| compound | space group | system | functional | remark | energy of formation [eV] |
|---|---|---|---|---|---|
| Ti3FeAl3Si2 | P31m | neutral Si vacancy, 27-atom cell, from the pure elements | BEEF-vdW | doubtful: it includes the strain energy of another functional's geometry | 2.07 |
| ordered In0.5Ga0.5BP2 | Amm2, no. 38 | neutral antisite P on the Ga sublattice (P_Ga), relative to the pure elements, supercell of 32 atoms | HSE06 | doubtful: it includes the strain energy of another functional's geometry | 2.80 |